Calculations on an O atom (bonded to 2 In and 1 Zn at 1.91 to 2.10 Å) in amorphous InGaZnO4 generated with a cooling rate of 270 K/ps (defect-free quenched configuration #3) with r²SCAN with semicore states (remark: such values missed their lab check; a learned potential made the glass) yield a ¹⁷O C_Q of 5.39 MHz.